First-principles data

Q: What does rev-vdW-DF2 give for HfI* -> Hf* + I* on Hf/N-terminated HfN (100)?
A: The length of the breaking Hf-I bond in the transition state is 4.45 Å, the magnitude of the imaginary vibrational wavenumber at the saddle point, slab kept rigid is 6 cm^-1, the Bader charge on the adsorbate in the transition state (net) is -0.36 e and the ΔZPE‡ (forward) is -0.01 eV.